compound & space group & case & method & remark & result \\
\hline
thermal CoAl ALD on the Al/Co-terminated (110) face of CoAl with Co(CO)3(NO) in the first half-cycle and Al(CH3CH(CH2)CH3)3 in the second & - & doses: 10 Pa for 2 s then 100 Pa for 10 s, with 5 s purges & a mean-field microkinetic model on r2SCAN+rVV10//rev-vdW-DF2 (worse than guessing on published processes) & this model missed its lab check; growth from the precursor alone may be false; the model has no sink for the precursor's carbon, so any that stays limits growth; saturation is unsure, as dense layers rebuild the surface; the slab's lower magnetic state isn't used; no growth of CoAl, with solid C favoured; that may be false, as this functional puts deposition too far uphill & net areal density of Al atoms added per cycle at 100 °C 0.00 atoms/nm²; net areal density of Co atoms added per cycle at 100 °C 0.00 atoms/nm²; net areal density of Al atoms added per cycle at 200 °C 0.00 atoms/nm²; net areal density of Co atoms added per cycle at 200 °C 0.00 atoms/nm² \\
cubic (B1) Al0.75Sc0.25N with 8.33% cation-site Zn and 8.33% anion-site O substitution & - & fully relaxed Al32Sc12Zn4N44O4 supercell, one special quasi-random structure & r2SCAN+rVV10 & the same calculation in HSE06 missed its lab check & theoretical E_gap (counting any defect levels) 2.27 eV \\
dissociative electron attachment to gas-phase NbCl5(OH2) yielding Cl⁻ and NbCl4(OH2) & - & - & ωB97M-V//ωB97X-D3(BJ) & not checked against measurements & thermodynamic threshold energy at 0 K -0.87 eV \\
gaseous BCl3(OMe2) & - & name: trichloro(dimethyl ether)boron & CCSD(T)//ωB97X-D3(BJ) & not checked against measurements & vertical ionisation energy (VIE) 10.53 eV; adiabatic ionization potential 9.96 eV; adiabatic electron affinity for forming the anion as weakly bound fragments 1.75 eV \\
amorphous In-Ga-Zn-O (In:Ga:Zn = 4:1:1) & - & O atom (bonded to 1 In, 1 Ga and 1 Zn at 1.83 to 2.14 Å), quenched structure 4, no defects & LAK on r2SCAN geometries & such values missed their lab check; a learned potential made the glass & C_Q(¹⁷O) 4.64 MHz \\
CH3C(C)C(C)(CH3)O on Ru(0001) & - & - & rev-vdW-DF2 & - & smallest bond length between C of the adsorbate and Ru of the surface 1.96 Å; smallest bond length between O of the adsorbate and Ru of the surface 2.12 Å; maximum C-C bond length within the adsorbate 1.53 Å; C–O bond length in the adsorbate 1.49 Å \\
diamond cubic Si & Fd-3m & pair made of an interstitial oxygen atom and an aluminum substitutional (O_{i}–Al_{Si}), charge 0, spin 1/2, about Cs symmetry, nucleus: Si with 3 Si at 2.31 to 2.34 Å and 1 Al at 2.55 Å, with the most spin & HSE06 & this charge is never the stable one; probably depends on the cell's size; sensitive to the k-mesh; the isotropic part lacks core polarization & ²⁹Si principal hyperfine coupling constant (smallest in magnitude) -4.17 MHz; middle principal silicon-29 HFC value by magnitude -5.36 MHz; ²⁹Si A-tensor eigenvalue of greatest magnitude -122 MHz \\
amorphous In-Ga-Zn oxide (In:Ga:Zn = 1:2:1) & - & O atom (bonded to 3 Ga at 1.83 to 2.08 Å), defect-free, quenched sample 2 & LAK on r2SCAN geometries & such values missed their lab check; a learned potential made the glass & C_Q(¹⁷O) 5.12 MHz \\